UAgF$_{6}$ (No. 148); r²SCAN+U; formation energy -3.12 eV per atom